Simulation summary

formula; system; method; remark; result
unbroken Si-O bond near the HfO2/SiO2/Si0.75Ge0.25(001) interface (Si0.75Ge0.25 strained to Si); 0.5 Å into the amorphous SiO2 from interface 1, the upper (001) face of Si0.75Ge0.25 against SiO2, total charge 0, reaction: Si-O + HCl → Si-Cl + H-O; r²SCAN+rVV10; "one path at one site in one model; not checked against measurements"; "Ea (forward) 0.71 eV; reverse reaction barrier 0.66 eV; ΔE_rxn 0.04 eV"
Ga vacancy near the interface of Si3N4 on polar Al0.25Ga0.75N; 3.9 Å into the Al0.25Ga0.75N from interface 2, the N face, (000-1), of Al0.25Ga0.75N against Si3N4, at a site bonded to 4 N; r2SCAN; "one site in one model; a nearby site is lower; a lower state of another sort isn't counted; the defect moves or rebonds away from this site; the same calculation in HSE06 missed its lab check"; Fermi level position above the Al0.25Ga0.75N VBM where the stable charge state changes between -1 and -2 1.48 eV
monoclinic ZrO2; Ga-La pair (Ga_Zr–La_Zr), charge -1, spin 1/2, about C1 symmetry, nucleus: La with 7 O at 2.24 to 2.52 Å, part of the defect, 4.44 Å from the atom with the most spin; HSE06; this charge is never the stable one; "∫(ρ↑ − ρ↓) dV over the atom's Voronoi cell 0.014 electrons; PAW-sphere s spin population of the atom 0.002 electrons; PAW-sphere p spin population of the atom 0.008 electrons; d-projected spin magnetization within the atom's PAW sphere 0.002 electrons; f-projected spin magnetization within the atom's PAW sphere 0.002 electrons"
V-doped 2H-WS2 (P63/mmc) with 3.12% of W sites substituted (5.7×10²⁰ cm⁻³); bulk layered crystal, periodic array of neutral dopants, at the undoped r2SCAN+rVV10 lattice, no spin-orbit coupling; LAK on r²SCAN+rVV10 geometries; the same calculation in HSE06 missed its lab check; "hole effective mass from the plasma frequency 0.766 mₑ; unscreened free-carrier plasma energy 1.02 eV"